an Al₄NiRu(112̄0) slab (space group R3̄m, no. 166) (6.1 Å thin film) was studied in LDA, where its computed band gap equals 0.00 eV.

Within LDA, a Ga₂InP₃(100) slab (space group I4̄m2, no. 119) (7.9 Å thin film) is found to have an EA of 4.39 eV.

Na2BiSbSe4 (space group Imma) was studied in MACE-MPA-0 (machine-learned potential), where its formation enthalpy equals -0.69 eV atom⁻¹.

Within PBEsol, a 2H-carborundum(101̄0) slab (13.3 Å film with H-terminated surfaces) is found to have a computed band gap of 2.45 eV. Experimentally, bulk SiC (2H, P63mc) has a band gap of 3.2 eV.